Calculated properties

| formula | system | theory | remark | result |
|---|---|---|---|---|
| unimolecular decomposition of the isolated Mo(CO)₃(NH₃) cation to Mo(CO)₃ + NH₃⁺ | - | ωB97M-V//ωB97X-D3(BJ) | not checked against measurements; far from the other functionals | dissociation energy at 0 K 4.46 eV |
| amorphous SiO2 with 4.1 Si-CH3 per nm² | F atom (bonded to C of the surface) of reacted F2 (split into F (on Si) and CH3F (with CH3 from the slab, with no bond to the surface)), coverage 0.69 per nm² | r²SCAN on r²SCAN+rVV10 geometries | one small patch, and a learned potential made the glass; other products may be lower | Bader charge of F (ground state) -0.68 e; Bader charge of F (with the core hole, counting its charge) 0.07 e; adsorbate's gain of Bader electrons with the core hole (which overstates the charge transfer) 0.25 |